{"compound": "Sr2Pb2SiGe", "space_group": "Pmn21", "method": "DFT-PBEsol", "mean density of states in a window of roughly ±0.4 eV centred on E_F [states/eV per atom]": 0.546, "formation energy referenced to the Pnma phases of SrPbSi and SrPbGe [meV atom⁻¹]": 0.467}
{"compound": "tetragonal Zn₂NiIr₂FeTa₂", "space_group": "P-4m2, no. 115", "system": "neutral nickel vacancy (V_Ni), cell size N_atoms = 32", "method": "DFT-PBEsol", "mean density of states in a window of roughly ±0.4 eV centred on E_F [states/eV per atom]": 0.553}
{"compound": "monoclinic AgNiLa₂", "space_group": "P2₁/m, no. 11", "system": "neutral lanthanum interstitial (Laᵢ), cell size N_atoms = 32", "method": "hybrid DFT (HSE06)", "mean density of states in a window of roughly ±0.4 eV centred on E_F [states/eV per atom]": 0.695}
{"compound": "tetragonal AgPd₂W", "space_group": "P4/mmm, no. 123", "method": "hybrid DFT (HSE06)", "mean density of states in a window of roughly ±0.4 eV centred on E_F [states/eV per atom]": 0.416, "modulus of rigidity (Hill average) [GPa]": 71.26, "aggregate Young's modulus Y (VRH) [GPa]": 188.1, "elastic stiffness coefficient c11 [GPa]": 343.6, "elastic stiffness coefficient c12 [GPa]": 78.81, "elastic stiffness coefficient c13 [GPa]": 129.9}
{"compound": "tetragonal Pd₄IrMg₅", "space_group": "P4/mmm, no. 123", "system": "nickel-on-iridium substitution (Ni_Ir), 1 out of 4", "method": "DFT (r2SCAN)", "mean density of states in a window of roughly ±0.4 eV centred on E_F [states/eV per atom]": 0.286}
{"compound": "hexagonal Rh₃W", "space_group": "P6₃/mmc, no. 194", "system": "rhenium-on-tungsten substitution (Re_W), with 16.7% rhenium", "method": "TM", "mean density of states in a window of roughly ±0.4 eV centred on E_F [states/eV per atom]": 0.773}
{"compound": "monoclinic Sn₂CuAu₂Ni₃", "space_group": "Pm, no. 6", "method": "optB88-vdW", "mean density of states in a window of roughly ±0.4 eV centred on E_F [states/eV per atom]": 0.558}
{"compound": "LaAgCuGe2", "space_group": "I-4m2", "method": "hybrid DFT (HSE06)", "mean density of states in a window of roughly ±0.4 eV centred on E_F [states/eV per atom]": 0.221}
{"compound": "hP12-WB2", "space_group": "P63/mmc", "system": "Bi substituting for W, 25% Bi", "method": "DFT-PBEsol", "mean density of states in a window of roughly ±0.4 eV centred on E_F [states/eV per atom]": 0.244}
{"compound": "tetragonal AlFe₃", "space_group": "I4/mmm, no. 139", "system": "lead-on-aluminum substitution (Pb_Al), 1 out of 8", "method": "BEEF-vdW", "mean density of states in a window of roughly ±0.4 eV centred on E_F [states/eV per atom]": 0.887, "spin polarization around the Fermi energy [%]": -40.31, "net spin magnetic moment per cell [μ_B]": 48.28, "largest local spin magnetic moment μ_spin [μ_B]": 2.423}
{"compound": "Li2AuSn2", "space_group": "Fddd", "system": "Pt substituting for Au, 1 in 6", "method": "hybrid DFT (HSE06)", "mean density of states in a window of roughly ±0.4 eV centred on E_F [states/eV per atom]": 0.244}
{"compound": "Ta2W2Se5Te3", "space_group": "P1", "method": "r²SCAN+rVV10", "mean density of states in a window of roughly ±0.4 eV centred on E_F [states/eV per atom]": 0.434}